Within HSE06, oxygen vacancy (V_O) close to the interface between amorphous Al₂O₃ and amorphous SiO₂ (1.2 angstroms inside the Al₂O₃ (amorphous) from interface 1) (remark: one site in one model; a metastable level; includes a wider rearrangement of the stack; this method missed its lab check) is found to have a thermodynamic charge-state transition energy (+1/0) measured from the valence band top of amorphous Al₂O₃ of 3.52 eV.
A Sr-site vacancy in tetragonal strontium titanate (spin magnetic moments of 1 and 0 μB in charge states -1 and -2, respectively) was studied in HSE06 (remark: one charge is never the lowest (negative U); depends on the cell's size; may include a distortion of the host itself), where its mass-weighted displacement ΔQ between charge states -1 and -2 equals 5.20 amu^½ Å and its maximum atomic displacement between charge states -1 and -2 equals 0.26 Å.
A complex of a S dopant on an O site and a S dopant on an O site in monoclinic hafnium oxide (charge -1, spin 1/2, on the O site with 3 Hf at a mean 2.08 Å and the O site with 3 Hf at a mean 2.08 Å, about C1 symmetry, nucleus: O with 4 Hf at 2.11 to 2.26 Å, 2.11 Å from the atom with the most spin) was studied in r2SCAN on HSE06 geometries, where its ¹⁷O CQ equals 0.49 MHz and its Voronoi spin population of the atom equals 0.079 electrons.
Within HSE06-D3(BJ)//r2SCAN+rVV10 with a ωB97M-V cluster correction, the etch step (*N)3Si(NH2) + HF(g) → (*N)3SiF + NH3(g) (HF replacing NH2, with a neighbouring group of the surface as the proton's relay) on amorphous Si₃N₄ functionalized with NH₂ (4.3/nm²) and NH (4.3/nm²) (scission of the 1.72 Å bond at the Si with starting Si-N bonds of 1.72, 1.75, 1.77 and 1.77 Å, in-plane cell area 1.16 nm²) (remark: not checked against measurements; one patch of a glass that a learned potential made; one site of one small amorphous model; the surface is metastable, as it has a lower form) is found to have an initial-state adsorption energy Ead (negative for binding) of -0.87 eV.
An H atom (of a hydroxyl; nearest O at 0.997 and 1.66 Å; its O has Zn at 2.01 Å (which has 4 O), In at 2.10 Å (5 O), In at 2.54 Å (6 O)) at interstitial H (charge +1; as a hydroxyl; nearest metals Zn at 2.3 Å, Zn at 2.5 Å, In at 2.8 Å, In at 2.8 Å and In at 3.0 Å) in amorphous In-Zn oxide (In:Zn = 1:3) was studied in r2SCAN (remark: such values missed their lab check, which had only other elements; a learned potential made the glass; includes a lasting rearrangement of the glass), where its ²H quadrupole coupling constant C_Q equals 0.205 MHz and its EFG asymmetry parameter η equals 0.05.
Within LDA on r2SCAN+rVV10 geometries, a free-standing (101)-cut membrane of rutile-structured TiO₂ (P42/mnm) comprising 6 cationic layers (2×1 supercell (50 Å²), on top and bottom faces alike 1 sets each of 3 O replaced by 2 N) (remark: not checked against measurements; these methods wrongly put other TiO2 phases below rutile) is found to have a relative energy with respect to bulk rutile (P42/mnm) and isolated NH₃ and H₂O molecules at 0 K of 611.3 meV per cation.
Interstitial Rh in 4H-silicon carbide (P6₃mc, hexagonal) (4H polytype, charge 0, spin 1/2, about C1 symmetry, nucleus: C with 4 Si at 1.86 to 1.89 Å, 2.74 Å from the atom with the most spin) was studied in PBEsol on HSE06 geometries, where its carbon-13 contact hyperfine coupling equals 15.3 MHz, its ¹³C anisotropic hyperfine parameter b (A∥ = a + 2b) equals 2.84 MHz and its Voronoi spin population of the atom equals 0.027 electrons.
Within r2SCAN with half a core hole, an O atom (neighbours Ga at 1.91 Å (which has 4 O), In at 2.11 Å (5 O), In at 2.17 Å (6 O), Ga at 2.19 Å (5 O)) in amorphous InGaO_x (In/Ga = 2/1) (melt-quench model no. 1, without defects, 1 eV smearing, energy calibration from the experimental ZnO peak position) (remark: not checked against measurements; a learned potential made the glass) is found to have an O K-edge absorption cross section at the 1st of 5 peaks of 0.90 Mb, a σ_peak (O K-edge, 2nd of 5 peaks) of 0.89 Mb, a photoabsorption cross-section σ at the 3rd of 5 O K-edge peaks of 0.87 Mb, an O K-edge NEXAFS peak height (absolute cross section, 4th of 5 peaks) of 0.98 Mb and an O K-edge NEXAFS peak height (absolute cross section, 5th of 5 peaks) of 0.50 Mb.
gaseous Sb(SH)2 (name: bis(sulfanyl)antimony) was studied in binary-encounter-Bethe (BEB) theory on G0W0 levels//ωB97X-D3(BJ) (remark: not checked against measurements), where its total electron-impact ionization cross section Q_ion(8 eV) equals 0.0898 Å², its total electron-impact ionization cross section Q_ion(10 eV) equals 0.549 Å², its total electron-impact ionization cross section Q_ion(12 eV) equals 1.86 Å², its total electron-impact ionization cross section Q_ion(15 eV) equals 4.25 Å², its total electron-impact ionization cross section Q_ion(20 eV) equals 7.74 Å² and its total electron-impact ionization cross section Q_ion(30 eV) equals 11.8 Å².
the reaction Hf(N(CH3)2)3(Cp)* + H* → Hf(N(CH3)2)2(Cp)* + HN(CH3)2* on Si-terminated HfSi(210) (axes b < c < a) was studied in r2SCAN+rVV10//rev-vdW-DF2 (remark: the same calculation in rev-vdW-DF2 missed its lab check; only an estimate, as no saddle converged), where its barrier height from the separately adsorbed reactants equals 1.66 eV.
an unsupported (001) nanosheet comprising 6 cationic layers of m-HfO₂ (P21/c) (2×1 cell, bare, 1 La on Hf sites and 1 F on O sites per 53 Å² cell, dopants in the second cation layer) was studied in r2SCAN+rVV10 (remark: not checked against measurements; includes a lasting rearrangement of the host), where its average effective coordination number of La equals 6.2, its avg. bond length (La) equals 2.383 Å, its mean QTAIM charge of La equals 2.18 e, its mean cation coordination number of F equals 3, its avg. bond length (F) equals 2.290 Å and its mean QTAIM charge of F equals -0.81 e.
gaseous InCl2(iPr-amd) (name: dichloro(N,N'-diisopropylacetamidinato)indium) was studied in PBE0-D3(BJ)//ωB97X-D3(BJ) (remark: not checked against measurements), where its vertical ionization energy equals 8.07 eV, its adiabatic ionization potential equals 7.72 eV, its adiabatic electron affinity (EA_a) equals 1.06 eV and its anion VDE equals 2.35 eV.
An O atom (neighbours Zn at 1.96 Å (which has 3 O), Zn at 2.02 Å (4 O), In at 2.19 Å (6 O), Ga at 2.23 Å (6 O), In at 2.37 Å (4 O); 3.15 Å from the defect) at an O vacancy with one H 3.1 Å away (charge 0; as H on metal; the missing O was bonded to 2 Ga and 1 Zn; the metals nearest to the vacant site are In at 1.9 Å, Zn at 2.2 Å, Ga at 2.7 Å, In at 3.0 Å and Ga at 3.1 Å) in amorphous phase of In-Ga-Zn-O with 1:1:2 cation stoichiometry was studied in LAK on r2SCAN geometries (remark: a learned potential made the glass; it may ionize in a larger cell; this form is never the stable one in HSE06), where its atomic s spin population ρs in the PAW sphere equals 0.011 electrons and its l = 1 projected spin population in the atom's PAW augmentation sphere equals 0.089 electrons.
Within DD-r2SCAN, a complex of an O dopant on a N site and a S dopant on a N site in wurtzite gallium nitride (spin magnetic moments of 1 and 0 μB in charge states +1 and 0, respectively) (remark: one charge is never the lowest (negative U); the pair isn't bound at some charges; one vibration describes it poorly; such values missed their lab check) is found to have a SHR in charge state +1, from the geometry of charge state 0 of 45, a ħΩ (charge +1, +1/0 configuration coordinate) of 27 meV, a ħΩ (charge 0, +1/0 configuration coordinate) of 28 meV and a photoluminescence linewidth at 0 K for recombination of a valence-band hole with the defect in charge state 0 of 0.45 eV.
Within r2SCAN+rVV10, Pt adatom at a close-packed W(110) step (remark: the slab's magnetism may be an artefact) is found to have a total-energy difference, adatom at the base of the step minus adatom on the terrace of -0.288 eV.
Within r2SCAN+rVV10, polar orthorhombic (Pca21) Hf₀.₅Zr₀.₅O₂ with La on 3.12% of the cation sites and P on 3.12% of the cation sites (stress-free, one SQS (Hf₁₅Zr₁₅LaPO₆₄), homogeneous switching, polar layers become spacers and spacers become polar) is found to have an average volume per cation in the transition-state structure of 34.10 Å^3 and a calculated bandgap (at the transition state) of 4.4 eV.
A C atom (bonded to 3 H and O; one of 3 alike) of intact adsorbed Si(nPr)(OMe)3 on hydroxylated (1̄11) surface of monoclinic ZrO₂ with 4.5 bridging OH groups per nm² (adsorbed at a surface density of 0.75 × 10¹⁴ per cm²) was studied in HSE06 ΔSCF on r2SCAN+rVV10 geometries (remark: not checked against measurements; a bond of the surface opens), where its core-level C 1s binding-energy shift (relative to C bonded to 3 H and O in gaseous Si(nPr)(OMe)3, a mean over 3 such atoms) equals -0.44 eV.
Within r2SCAN+rVV10, an Ir dopant on an As site in arsenic triselenide (C2/m, monoclinic) (4i Wyckoff site, 6 Se neighbours, mean distance 2.68 Å) (remark: this charge state isn't settled) is found to have a net atomic charge of Ir from Bader analysis, defect charge state -2 of 0.26 e.
Within HSEsol, a complex of a P dopant on a Si site and an Y dopant on a Zr site in zircon (ZrSiO₄) (ground-state structure at each charge state q) (remark: not checked against measurements) is found to have a lowest principal elastic dipole moment at charge 0 (positive sign: defect expands the lattice) of 4.9 eV, an intermediate eigenvalue of the elastic dipole tensor in charge state 0 (positive for lattice expansion) of 9.8 eV and a largest eigenvalue of the defect force-dipole tensor at charge 0 (positive when the defect expands the lattice) of 9.8 eV.
diffusion of subsurface B toward the Al-terminated NiAl(100) surface (1.5 B atoms/nm², from the most stable subsurface site within 2.15 Å of the surface to the most stable surface site) was studied in BEEF-vdW + harmonic transition-state theory on rescaled rev-vdW-DF2 geometries and vibrations (remark: not checked against measurements; a host atom moved far off its site; metastable, as a structure with a displaced host atom lies lower; the saddle leads to a state with a displaced host atom), where its base-10 logarithm of the rate constant in s⁻¹ at 200 °C equals 9.3, its base-10 logarithm of the rate constant in s⁻¹ at 300 °C equals 10.0 and its base-10 logarithm of the rate constant in s⁻¹ at 400 °C equals 10.4.
Sr-Ge codoped zincblende AlN with 25% and 25% of the cations replaced, respectively (zero stress, one Al₂₄Sr₁₂Ge₁₂N₄₈ special quasirandom structure (SQS)) was studied in LDA (remark: not checked against measurements), where its ΔE relative to wurtzite equals 115.0 meV per formula unit.
A surface Ta atom (bonded to 2 H and 10 Ta, and to Si of the adsorbate; 0.1 Å above the adsorbate-free surface's top heavy atom; one of 2 alike) beside reacted trisilylamine (split into H3NSi3 (on Ta) and 6 × H (on Ta)) on adsorbate-free Ta (110) facet (adsorbed at a surface density of 0.81 × 10¹⁴ per cm²) was studied in PBEsol ΔSCF on r2SCAN+rVV10 geometries (remark: its lab check passed, but had no case like this; other products may be lower), where its Ta 4f7/2 BE (vs. EF, one-point calibration to experiment) equals 21.90 eV and its Ta 4f7/2 BE shift from the substrate signal equals 0.33 eV.
Within r2SCAN, a Zn atom (bonded to 4 O; 3.86 Å from the defect) at an O vacancy (charge 0; the missing O was bonded to 4 In; nearest metals In at 1.4 Å, In at 2.0 Å, In at 2.4 Å, In at 2.8 Å and Zn at 3.7 Å) in amorphous InZnO_x (In/Zn = 2/1) (remark: such values missed their lab check; a learned potential made the glass) is found to have a zinc-67 quadrupolar coupling C_Q of 18.2 MHz and an EFG asymmetry parameter η of 0.32.
Within ωB97M-V/SMD//B3LYP-D4, the fourth transition state in the aqueous cleavage of the Ge-Ge bond of Ge(OH)F2-GeH3 (a cluster model of germanium) by HF2⁻ (3 further explicit waters, etchant at 1 mol/L, associative path; at this point: 2 H transfers) is found to have an IAO atomic charge at the Ge centre of 1.91 e and an IAO partial charge of the leaving germanium atom of -0.32 e.